First-principles data

Compound & Symmetry & Method & B$_0$ [GPa] \\
\hline
tetragonal Mn$_2$Fe$_3$Co$_2$ & I4mm, No. 107 & MEAM (force field) & 172 \\
cubic ZrPdCuIn & P$\bar{4}$3m, No. 215 & PET-OMAD-S (machine-learned potential) & 130 \\